According to r2SCAN meta-GGA, Y4MgO6 in Cmcm, No. 63 has a mean atomic volume of 13.5 A^3/atom. According to r2SCAN+rVV10, the (023) surface of Na5BaI7 in Cmcm has a γ_surf of 0.29 J m-2.